Simulation summary

We ran GGA-PBEsol on the (11-20) surface of CdHgSSe in R3m (8.5 Å film) and found that its mean nearest-neighbour (NN) spacing is 2.507 Å, its z_max − z_min of the slab's atomic positions is 6.924 Å and its closest atom–atom distance is 2.469 Å.
We ran GGA-PBEsol on MgSe3Zn2(010) surface in No. 44 (12.2 Å film) and found that its surface energy is 0.4 J/m2.
We ran GGA-PBEsol on a vanadium-for-titanium substitution (next to 4 Mo, 6 Si and 2 Ti) in MoSi4Ti2W in No. 25 (1 in 8) and found that its unit cell dimension a is 3.032 Å, its cell length b is 7.970 Å, its cell parameter along the c axis is 4.711 Å, its mean distance between the dopant and its 12 nearest neighbours is 2.713 Å and its relative variation of the volume per atom is -0.639 %.
We ran GGA-PBEsol on Co4Fe2MnNi5 in No. 47 and found that its ΔH_f is 0.0 eV/atom.